First-principles data

Y₄In₄AlGaN₁₀ in P2/m by MS2 (remark: doubtful: it includes the strain energy of another functional's geometry) => mixing enthalpy with respect to R-3m Y₂In₂AlN₅ and R-3m Y₂In₂GaN₅ -0.686 meV/atom